DFT results

titanium sulfide TiS$_2$ (space group I4$_1$/amd)
functional: HISS
calculated largest E$_g$ near the Fermi energy: 0.308 eV
calculated ε(lowest unoccupied) − ε(highest occupied): 0.308 eV
measured: TiS2 (C6, P-3m1): optical gap = 0.7 eV (298 K, Ti1+xS2, x near 0)

GaAlBP$_3$ (space group P3m1), neutral B-on-Ga antisite defect, calculated in a cell of 54 atoms
functional: PBEsol
calculated largest E$_g$ near the Fermi energy: 0.817 eV
calculated ε(lowest unoccupied) − ε(highest occupied): 0.817 eV